DFT results

amorphous InGaZnO4 (cooled at 270 K/ps), O atom (bonded to 2 In and 1 Ga at 1.83 to 2.12 Å), defect-free, quenched sample 2 / HSE06 on r2SCAN geometries (remark: such values missed their lab check; a learned potential made the glass) / ¹⁷O quadrupole coupling constant (C_Q) 4.95 MHz
amorphous oxide with a metal composition of In:Ga:Zn = 2:2:1, O atom (bonded to 4 In; 3.77 Å from the defect) at interstitial H (charge -1; as H on metal; nearest metals In at 1.9 Å, In at 2.0 Å, In at 2.2 Å, Zn at 2.9 Å and Ga at 3.2 Å) / LAK on r2SCAN geometries (remark: such values missed their lab check; a learned potential made the glass; usually not the lowest form at this charge) / ¹⁷O quadrupole coupling constant (C_Q) -1.90 MHz
amorphous oxide with a metal composition of In:Ga:Zn = 1:3:6, O atom (bonded to 3 Zn; 2.74 Å from the defect) at an O vacancy holding one H (charge -1; as H on metal; the missing O was bonded to 1 Ga and 3 Zn; nearest metals Ga at 1.7 Å, Zn at 2.0 Å, Zn at 2.7 Å, Zn at 3.1 Å and Zn at 3.2 Å) / LAK on r2SCAN geometries (remark: such values missed their lab check; a learned potential made the glass; it may ionize in a larger cell; metals trap two of the electrons, and in HSE06 such forms are almost never as stable as charge +1) / ¹⁷O quadrupole coupling constant (C_Q) 3.34 MHz
amorphous In-Ga-Zn oxide (In:Ga:Zn = 1:3:2), O atom (bonded to 1 Ga and 2 Zn; 3.97 Å from the defect) at interstitial H (charge -1; as a hydroxyl; nearest metals Ga at 2.5 Å, Zn at 2.5 Å, Ga at 2.6 Å, In at 3.0 Å and Zn at 3.4 Å) / HSE06 on r2SCAN geometries (remark: such values missed their lab check; a learned potential made the glass; metals trap two of the electrons, and in HSE06 such forms are almost never as stable as charge +1) / ¹⁷O quadrupole coupling constant (C_Q) 5.54 MHz
non-crystalline Ga2O3, O atom (bonded to 3 Ga; 2.43 Å from the defect) at an O vacancy holding two H (charge 0; as two H on metals; the missing O was bonded to 4 Ga; nearest metals Ga at 1.8 Å, Ga at 2.1 Å, Ga at 2.2 Å, Ga at 2.3 Å and Ga at 3.2 Å) / HSE06 on r2SCAN geometries (remark: such values missed their lab check; a learned potential made the glass) / ¹⁷O quadrupole coupling constant (C_Q) 7.63 MHz
amorphous oxide with a metal composition of In:Ga:Zn = 3:1:2, O atom (bonded to 2 In and 2 Zn at 1.95 to 2.20 Å), defect-free, melt-quenched sample 3 / r2SCAN with semicore states (remark: such values missed their lab check; a learned potential made the glass) / ¹⁷O quadrupole coupling constant (C_Q) -1.21 MHz
amorphous In-Ga mixed oxide with a molar In-to-Ga ratio of 3:1, O atom (bonded to 4 In at 2.08 to 2.65 Å), defect-free, melt-quenched sample 1 / r2SCAN (remark: such values missed their lab check; a learned potential made the glass) / ¹⁷O quadrupole coupling constant (C_Q) 2.86 MHz / ηQ 0.89
amorphous In-Zn mixed oxide with a molar In-to-Zn ratio of 1:3, O atom (bonded to 4 Zn; 3.13 Å from the defect) at interstitial H (charge -1; as a hydroxyl; nearest metals Zn at 2.3 Å, Zn at 2.4 Å, Zn at 2.5 Å, Zn at 2.7 Å and Zn at 2.9 Å) / HSE06 on r2SCAN geometries (remark: such values missed their lab check; a learned potential made the glass; it may ionize in a larger cell; metals trap two of the electrons, and in HSE06 such forms are almost never as stable as charge +1; includes a lasting rearrangement of the glass) / ¹⁷O quadrupole coupling constant (C_Q) 0.98 MHz
amorphous oxide with a metal composition of In:Ga:Zn = 4:1:1, O atom (bonded to 3 In; 3.81 Å from the defect) at interstitial H (charge +1; as a hydroxyl; nearest metals In at 2.4 Å, In at 2.8 Å, In at 2.8 Å, In at 2.9 Å and Ga at 3.0 Å) / r2SCAN (remark: such values missed their lab check; a learned potential made the glass) / ¹⁷O quadrupole coupling constant (C_Q) 5.38 MHz / ηQ 0.54
amorphous In-Ga oxide (In:Ga = 1:1), O atom (bonded to 1 In and 2 Ga; 3.25 Å from the defect) at an O vacancy (charge 0; the missing O was bonded to 3 In; nearest metals In at 1.8 Å, In at 2.0 Å, In at 2.0 Å, Ga at 3.2 Å and In at 3.6 Å) / HSE06 on r2SCAN geometries (remark: such values missed their lab check; a learned potential made the glass) / ¹⁷O quadrupole coupling constant (C_Q) 6.88 MHz
amorphous oxide with a metal composition of In:Ga:Zn = 1:1:2, O atom (bonded to 1 In, 1 Ga and 1 Zn; 2.76 Å from the defect) at interstitial H (charge +1; as a hydroxyl; nearest metals Zn at 2.5 Å, Zn at 2.6 Å, In at 2.7 Å, In at 2.8 Å and Ga at 2.9 Å) / HSE06 on r2SCAN geometries (remark: such values missed their lab check; a learned potential made the glass; includes a lasting rearrangement of the glass) / ¹⁷O quadrupole coupling constant (C_Q) 4.30 MHz
amorphous oxide with a metal composition of In:Ga:Zn = 1:1:4, O atom (bonded to 1 In and 2 Zn; 2.93 Å from the defect) at an O vacancy holding two H (charge 0; as two H on metals; the missing O was bonded to 1 Ga and 2 Zn; nearest metals Zn at 1.8 Å, Zn at 1.9 Å, Ga at 2.4 Å, Zn at 3.3 Å and Ga at 3.3 Å) / r2SCAN (remark: such values missed their lab check; a learned potential made the glass) / ¹⁷O quadrupole coupling constant (C_Q) 4.36 MHz / ηQ 0.82
amorphous In-Ga-Zn oxide (In:Ga:Zn = 5:1:3), O atom (bonded to 3 In; 3.06 Å from the defect) at interstitial H (charge -1; as H on metal; nearest metals Zn at 1.7 Å, In at 1.9 Å, In at 2.9 Å, Zn at 3.1 Å and In at 3.5 Å) / LAK on r2SCAN geometries (remark: such values missed their lab check; a learned potential made the glass; usually not the lowest form at this charge; includes a lasting rearrangement of the glass) / ¹⁷O quadrupole coupling constant (C_Q) 5.65 MHz
amorphous Ga-Zn mixed oxide with a molar Ga-to-Zn ratio of 2:1, O atom (bonded to 3 Ga and 1 Zn; to 2 Ga and 1 Zn without the defect; 3.16 Å from the defect) at an O vacancy holding one H (charge -1; as H on metal; the missing O was bonded to 2 Ga and 1 Zn; nearest metals Ga at 1.4 Å, Zn at 1.5 Å, Ga at 2.1 Å, Zn at 3.1 Å and Ga at 3.3 Å) / LAK on r2SCAN geometries (remark: such values missed their lab check; a learned potential made the glass; metals trap two of the electrons, and in HSE06 such forms are almost never as stable as charge +1) / ¹⁷O quadrupole coupling constant (C_Q) 1.51 MHz
amorphous Ga-Zn oxide (Ga:Zn = 1:5), O atom (bonded to 4 Zn at 1.97 to 2.03 Å), defect-free, quenched sample 1 / r2SCAN with semicore states (remark: such values missed their lab check; a learned potential made the glass) / ¹⁷O quadrupole coupling constant (C_Q) 3.86 MHz
amorphous oxide with a metal composition of In:Ga:Zn = 2:1:1, O atom (bonded to 1 In and 3 Zn; 2.93 Å from the defect) at an O vacancy (charge 0; the missing O was bonded to 1 In, 1 Ga and 1 Zn; nearest metals Zn at 1.5 Å, Ga at 1.7 Å, In at 2.1 Å, Ga at 2.9 Å and Zn at 3.5 Å) / HSE06 on r2SCAN geometries (remark: such values missed their lab check; a learned potential made the glass) / ¹⁷O quadrupole coupling constant (C_Q) -2.20 MHz
amorphous oxide with a metal composition of In:Ga:Zn = 10:1:1, O atom (bonded to 2 In and 2 Zn; 2.31 Å from the defect) at an O vacancy (charge +2; the missing O was bonded to 3 In and 1 Zn; nearest metals Zn at 2.3 Å, In at 2.3 Å, In at 2.4 Å, In at 2.7 Å and Zn at 3.1 Å) / HSE06 on r2SCAN geometries (remark: such values missed their lab check; a learned potential made the glass) / ¹⁷O quadrupole coupling constant (C_Q) 1.24 MHz
amorphous oxide with a metal composition of In:Ga:Zn = 5:1:6, O atom (bonded to 2 In, 1 Ga and 1 Zn; 3.97 Å from the defect) at interstitial H (charge +1; as a hydroxyl; nearest metals Zn at 2.4 Å, Zn at 2.6 Å, In at 2.7 Å, In at 2.9 Å and Zn at 3.0 Å) / r2SCAN (remark: such values missed their lab check; a learned potential made the glass) / ¹⁷O quadrupole coupling constant (C_Q) -2.29 MHz / ηQ 0.59
non-crystalline In2O3, O atom (neighbours In at 2.15 Å (which has 6 O), In at 2.18 Å (5 O), In at 2.24 Å (4 O), In at 2.42 Å (5 O); 2.91 Å from the defect) at an O vacancy holding one H (charge +1; as H on metal; the missing O was bonded to 3 In; nearest metals In at 1.9 Å, In at 2.0 Å, In at 2.9 Å, In at 3.6 Å and In at 3.7 Å) / r2SCAN (remark: such values missed their lab check; a learned potential made the glass; the sign means little, as η is near 1) / ¹⁷O quadrupole coupling constant (C_Q) 1.59 MHz / ηQ 0.92
amorphous In-Ga mixed oxide with a molar In-to-Ga ratio of 2:1, O atom (bonded to 1 In and 3 Ga at 1.95 to 2.27 Å), defect-free, melt-quenched sample 2 / r2SCAN (remark: such values missed their lab check; a learned potential made the glass) / ¹⁷O quadrupole coupling constant (C_Q) -2.47 MHz / ηQ 0.85
amorphous In-Ga-Zn oxide (In:Ga:Zn = 2:3:1), O atom (bonded to 2 In and 1 Ga; 3.27 Å from the defect) at interstitial H (charge +1; as a hydroxyl; nearest metals Ga at 2.4 Å, Ga at 2.5 Å, Ga at 2.8 Å, Ga at 2.8 Å and In at 3.2 Å) / HSE06 on r2SCAN geometries (remark: such values missed their lab check; a learned potential made the glass) / ¹⁷O quadrupole coupling constant (C_Q) 5.59 MHz